Computed values

Compound, Space group, Method, Result
alpha-dibasic lead sulfate, -, r2SCAN+rVV10 shifted to the HSE06 gap, refractive index at long wavelengths 2.10; electronic permittivity 4.40; refractive index at 589 nm 2.17; birefringence at long wavelengths 0.094; birefringence at 589 nm 0.110; Abbe number 22
I4 K1 P1, C2, r2SCAN+rVV10 shifted to the HSE06 gap, refractive index at long wavelengths 2.33; electronic permittivity 5.41; refractive index at 589 nm 2.64; birefringence at long wavelengths 0.519; birefringence at 589 nm 0.908; onset of direct absorption at 1 per μm 2.61 eV
Br6 Na2 Pd1, P2₁/c, r2SCAN+rVV10 shifted to the HSE06 gap, refractive index at long wavelengths 2.53; electronic permittivity 6.42; refractive index at 589 nm 4.10; birefringence at long wavelengths 0.057; birefringence at 589 nm 0.262; onset of direct absorption at 1 per μm 1.94 eV
Np1 S6 Tl8, R3̄, r2SCAN+rVV10 shifted to the HSE06 gap, refractive index at long wavelengths 2.97; electronic permittivity 8.84; refractive index at 589 nm 3.55; birefringence at long wavelengths 0.052; birefringence at 589 nm 0.160; onset of direct absorption at 1 per μm 1.96 eV